We ran RPBE-D3//r²SCAN+rVV10 on atomic H adsorbed on bare rutile GeO₂(110) (coverage of 0.93 × 10¹⁴ cm⁻²) (remark: not checked against measurements; a self-trapped state could be lower; the gap nearly closes, so it's sensitive to the cell and method; depends on the slab's thickness) and found that its adsorbate binding energy Eb (more negative = stronger binding) is -2.70 eV and its adsorption energy relative to ½ H₂ is -0.42 eV.